{"formula": "threefold-coordinated C atom on a top-layer Si site (three C neighbors, one dangling bond) near the polar 4H-SiC/SiO2 interface in model 4", "case": "0.9 Å into the 4H-SiC from interface 1, the Si face, (0001), of 4H-SiC against SiO2, total charge 0, reaction: C• + HCl → C-Cl + H", "xc": "RPBE", "remark": "one path at one site in one model; not checked against measurements", "forward energy barrier [eV]": 1.40, "barrier height for the reverse reaction [eV]": 0.05, "EFS − EIS [eV]": 1.35}
{"formula": "dangling bond on a silicon atom with two Si and one O nearest neighbors, in the vicinity of the SiO2/Si(001) interface", "case": "1.2 Å into the Si from interface 1, total charge 0, reaction: Si-H + HF → Si-F + H2", "xc": "r2SCAN meta-GGA", "remark": "one path at one site in one model; the reactants have a lower arrangement; not checked against measurements", "forward energy barrier [eV]": 1.02, "EFS − EIS [eV]": -1.33}
{"formula": "a Si dangling bond (backed by three Si) near the interface of SiO2 on Si0.75Ge0.25(001) strained to Si", "case": "0.8 Å into the Si0.75Ge0.25 from interface 2, total charge 0, reaction: Si• + HCl → Si-Cl + H", "xc": "r2SCAN+rVV10", "remark": "one path at one site in one model; the released atom ends up bonded, not free; not checked against measurements", "forward energy barrier [eV]": 0.37, "barrier height for the reverse reaction [eV]": 1.18, "EFS − EIS [eV]": -0.81}
{"formula": "defect-free O site near the all-amorphous interface of SiO2 on InGaZnO4", "case": "3.1 Å into the amorphous InGaZnO4 from interface 2, total charge +1, reaction: O-H → H on another O, sought towards the channel's middle", "xc": "HISS", "remark": "one path at one site in one model; the reactants have a lower arrangement; not checked against measurements", "forward energy barrier [eV]": 0.16, "EFS − EIS [eV]": 0.00}